DFT results

Q: What does CCSD(T)//ωB97X-D3(BJ) give for the metathesis reaction Ni(CH2CHCH2)2 + Si2H6 → NiH(CH2CHCH2) + CH2CHCH2SiH2SiH3 in the gas phase (remark: not checked against measurements; a large T1 diagnostic)?
A: The Δ_rH(298 K) is 158.4 kJ/mol.

Q: What does PW6B95-D3(BJ)//ωB97X-D3(BJ) give for the gas-phase reaction HfCl4 + SiH3NHSiH3 → Hf(N(SiH3)2)Cl3 + HCl (second reactant: a molecular model of an imide bridge; surface modeled: silicon nitride) (remark: not checked against measurements)?
A: The Δ_rH(298 K) is 53.0 kJ/mol.

Task: estimate the PBE0-D3(BJ)//ωB97X-D3(BJ) result for the gas-phase reaction WF6 + C6H5OH → W(OC6H5)F5 + HF (second reactant: a molecular model of a phenolic hydroxyl; surface modeled: an oxidised carbon mask, or a resist) (remark: not checked against measurements).
Answer: Δ_rH(298 K) -10.4 kJ/mol

Q: What does r2SCAN-D4//ωB97X-D3(BJ) give for gas-phase abstraction from Ga(C2H5)3 by atomic hydrogen to form Ga(CH3CH)(C2H5)2 and H2?
A: The Δ_rH(298 K) is -57.5 kJ/mol.